Calculated properties

| formula | symmetry | system | method | remark | result |
|---|---|---|---|---|---|
| Bi3SbTe6 | R-3m | H substitutional on Te, ordered alloy, 6c site coordinated by 3 Bi (mean distance 3.07 Å), elemental reservoirs | r2SCAN+rVV10 with HSE06 band edges | not checked against measurements | formation energy with the Fermi level at midgap 1.90 eV; ground-state defect charge for EF − EV = Eg/2 1 e |
| zinc-blende ZnTe | - | Sn substitutional on Zn, total spin moment of 0 μB in the +2 charge state and 1 μB in the +1 charge state | HISS | such values missed their lab check | reorganization energy in charge state +2, from the optimized geometry of charge state +1 0.36 eV; Huang–Rhys factor on the q = +2 potential energy surface, starting from the q = +1 structure 21; effective vibrational quantum ħΩ at charge +2 along the generalized coordinate Q between charge states +2 and +1 16 meV; reorganization energy in charge state +1, from the optimized geometry of charge state +2 0.38 eV; Huang–Rhys factor on the q = +1 potential energy surface, starting from the q = +2 structure 24; effective vibrational quantum ħΩ at charge +1 along the generalized coordinate Q between charge states +2 and +1 15 meV |
| interstitial B at the metastable form of the coincidence interface of Al-terminated θ-CuAl2(001) with N-terminated WC-type TaN(0001) | - | most stable site, one solute atom per 1.08 nm², matched at 3:15 surface cells, rotated by 15°, TaN strained by 0.1% and -3.7% | r2SCAN | an idealized interface, with no sites tried inside the TaN; the clean interface may be only metastable; a lower structure may exist | net atomic charge of the B solute (Bader) -2.52 e |
| the aqueous cleavage of the Y-O bond of Y(OH)2(H2O)-OY(OH)2(H2O) (a cluster model of Y2O3) by water | - | 3 further explicit waters, in pure water, hydrolysis | PBE0-D3(BJ)/SMD//B3LYP-D4 | this method missed its lab check; the metal has fewer neighbors than in many solids, so may react far more easily than its film; the metal may hold too few waters; ωB97M-V's barriers on metals are below measured ones; forms with a further bridge, which can be much lower, were left out | Gibbs energy of activation at 25 °C taken as the largest increase from the reactants or any preceding minimum 35.0 kJ mol⁻¹; log10 k (Eyring, per bond, k in s⁻¹, 25 °C, pure water) 6.7 |
| Al2Cu | I4/mcm | C16, tension ∥ [110], all other σij = 0 | r2SCAN | past the first instability in r2SCAN | lowest phonon frequency at 5% tensile strain (small-supercell wavevectors, translational modes excluded, negative if imaginary) 1.96 THz; lowest phonon frequency at 10% tensile strain (small-supercell wavevectors, translational modes excluded, negative if imaginary) 1.07 THz |
| gas-phase oxidative addition of HCl to RuCl4 to form RuHCl5 | - | - | r2SCAN-D4 on a saddle from the learned potential OrbMol-v2 | not checked against measurements; DFT didn't confirm this saddle; a ground state's spin is unsure | electronic energy of the transition state with respect to the separated reactants, triplet pathway 130.3 kJ mol⁻¹ |
| gaseous RhCp(chd) | - | name: (1,3-cyclohexadiene)(cyclopentadienyl)rhodium | G0W0@ωB97X-D3(BJ)//ωB97X-D3(BJ) | not checked against measurements | binding energy of occupied level 7, counted from the highest, with levels of like energy grouped 11.8 eV; binding energy of occupied level 8, counted from the highest, with levels of like energy grouped 12.5 eV; binding energy of occupied level 9, counted from the highest, with levels of like energy grouped 13.0 eV; binding energy of occupied level 10, counted from the highest, with levels of like energy grouped 13.3 eV; binding energy of occupied level 11, counted from the highest, with levels of like energy grouped 13.5 eV; binding energy of occupied level 12, counted from the highest, with levels of like energy grouped 13.8 eV |
| Al2Pt | Fm-3m | C interstitial, stablest configuration, C reservoir: diamond | PBEsol on rescaled r2SCAN geometries | not checked against measurements; the lowest interstitial has a host atom off its site, which may take a high barrier to reach; in the undisturbed crystal it would dissolve less, bind to vacancies more strongly and perhaps move faster | heat of solution without zero-point correction 2.17 eV |
| Si | Fd-3m | interstitial Ca at the 90° Shockley partial, Burgers vector 1/6⟨112⟩, line along ⟨110⟩, glide plane (111), core structure: glide set, with the double-period reconstruction, one defect per 15.4 Å of line | r2SCAN | this method missed its lab check | defect–dislocation binding energy at EF = EV + 0.07 eV, positive for attraction 2.08 eV; defect–dislocation binding energy at EF = EV + 0.59 eV, positive for attraction 2.13 eV |
| YMg2Cu9 | P63/mmc | r2SCAN structure | HSE06 + Boltzmann transport with a constant mean free path | the same calculation in r2SCAN missed its lab check; so anisotropic that a polycrystal's value can lie far from the mean | weak-field ordinary Hall coefficient at 295 K with the magnetic field along the a axis 1.19 ×10⁻¹⁰ m³/C; low-field ordinary RH (295 K, H ∥ c) 0.329 ×10⁻¹⁰ m³/C; orientationally averaged weak-field ordinary Hall coefficient at 295 K 0.900 ×10⁻¹⁰ m³/C |
| alpha-Al2O3 | R-3c | P interstitial, q = -1, without phonon-carrier scattering, orientational average | r2SCAN + T-matrix and Boltzmann transport | this method missed its lab check on dopants that give free carriers; the defect's scattering is probably a little low | critical defect concentration for a 10% drop in κL at 300 K 1.3e+19 cm^-3; critical defect concentration for a 50% drop in κL at 300 K 2e+20 cm^-3 |
| surface reaction Al(CH3)F2_ads → AlF2_ads + CH3_ads over Mo(110) | - | - | rev-vdW-DF2 | this method missed its lab check; no saddle, as the path falls straight to the products | forward barrier on the proposed reaction coordinate, measured from the adsorbed reactant 0.18 eV |